DFT results

| formula | symmetry | system | theory | remark | average volume per atom [A^3/atom] |
|---|---|---|---|---|---|
| TaCo$_3$Si$_5$ | I$\bar{4}$m2, #119 | - | PET-OMat-S (machine-learned potential) | - | 13.7 |
| FeRu$_7$ | Fm$\bar{3}$m, #225 | - | SOGGA | - | 13.0 |
| FePd$_6$Ir | P4/mmm, #123 | - | DFT (r2SCAN) | doubtful | 14.6 |
| SiSSe | P2$_1$/c, #14 | - | HSE06+D3 | - | 26.1 |
| Ce$_4$Pt$_3$GeIn$_2$ | Amm2, #38 | - | DFT (r2SCAN) | - | 23.2 |
| Zn$_2$SeTe | R3m, #160 | - | OFR2 | - | 25.0 |
| TlPbSbBr$_6$ | P312, #149 | - | HSE12s | - | 39.7 |
| CrFe$_2$Ni$_5$ | I4/mmm, #139 | under biaxial strain of -1% in the (001) plane | MEAM (force field) | - | 11.2 |
| Pd$_7$Ge | Fm$\bar{3}$m, #225 | under biaxial strain of +2.4% in the (001) plane | DFT (PBEsol) | - | 14.7 |
| LaBiO3 | P-3m1 | - | DFT (r2SCAN) | - | 15.9 |
| C$_4$H$_8$N$_2$S$_4$ | C2/m, #12 | - | r2SCAN+D3(BJ) | - | 13.7 |
| CoPtSi4 | P4/mmm | - | DFT (LDA) | - | 13.9 |
| Ba$_2$CdF$_6$ | I4/mmm, #139 | - | hybrid DFT (HSE06) | - | 17.1 |
| Sn$_2$Sb$_2$Te$_3$S$_2$ | Cm, #8 | - | DFT (LDA) | - | 29.0 |
| HfTiSnS6 | R-3 | - | rev-vdW-DF2 | - | 21.6 |
| NbCo$_4$Pt | F$\bar{4}$3m, #216 | - | DFT (r2SCAN) | doubtful | 12.6 |